Calculated properties

| Compound | Space group | System | Functional | Result |
|---|---|---|---|---|
| MnAu2 | Immm | - | PBEsol+DMFT | largest paramagnetic-state d-shell local moment at long times 3.901 μ_B; maximum instantaneous local moment of a d shell 3.988 μ_B |
| Lu2RuP | Amm2 | cell parameters taken from La2RuP | PBEsol+DMFT | largest paramagnetic-state d-shell local moment at long times 0.105 μ_B; maximum instantaneous local moment of a d shell 1.485 μ_B; m*/m_band 1.085 |
| RhPtGe | F-43m | - | PBEsol+DMFT | largest paramagnetic-state d-shell local moment at long times 0.036 μ_B; maximum instantaneous local moment of a d shell 1.175 μ_B; m*/m_band 1.076 |
| Mn2N | P6_3/mmc | under 4 GPa | PBEsol+DMFT | largest paramagnetic-state d-shell local moment at long times 0.365 μ_B; maximum instantaneous local moment of a d shell 2.019 μ_B; m*/m_band 1.494 |